When a parallel-oriented WS2 bilayer during a lateral shift of its top layer from AbA BcB to AbA CaC stacking (biaxial strain ε = -2%, site order: bottom to top, uppercase = anion) is calculated with optB86b-vdW (remark: not checked against measurements; this method probably binds layers somewhat too strongly), the binding energy per area between adjacent layers is 25.15 meV/Å², the barrier to relative in-plane translation of the layers is 13.36 meV per unit cell and the E_barrier/A for interlayer sliding is 1.600 meV/Å².
When cadmium on a lattice site in diamond (C) (total spin moment of 1 μB in the -1 charge state and 0 μB in the -2 charge state) is calculated with DD-r²SCAN, the (1−/2−) charge transition level above the VBM is 3.66 eV and the (1−/2−) charge transition level below the CBM is 1.93 eV.
When a Br atom (no bond to the surface; accepting 2 H bonds from N, accepting 2 H bonds from O) of reacted HBr (split into Br (with no bond to the surface) and H (on O)) on AlN(10-10) surface with every topmost Al capped by one OH and every topmost N by one H (surface concentration Γ = 1.08 nm⁻²) is calculated with r²SCAN ΔSCF on r²SCAN+rVV10 geometries (remark: not checked against measurements; the surface is metastable, as it has a lower form; other products may be lower), the Br 3d5/2 binding energy shift relative to Br bonded to H in gas-phase HBr is -4.45 eV, the Br 3d5/2 CLS in the initial-state approximation, relative to Br bonded to H in isolated HBr molecules is -2.33 eV and the final-state contribution to the Br 3d5/2 core-level shift relative to Br bonded to H in gas-phase HBr is -2.12 eV.
When the reaction Zr-O + NH3 → Zr-NH2 + H-O of one molecule with one Zr-O bond in amorphous ZrSiO4 (at one 1.93 Å bond picked for a low transition state and for a low product, with the attacked Zr bonded to 7 O, and the leaving O to 2 Zr at an angle of 116° to the bond) is calculated with r²SCAN on r²SCAN+rVV10 geometries (remark: not checked against measurements; a learned potential made the glass; other bonds change too; the search is unsure in glasses with a metal), the energy of the pre-reaction complex relative to the gas-phase molecule and the bare glass is -0.52 eV.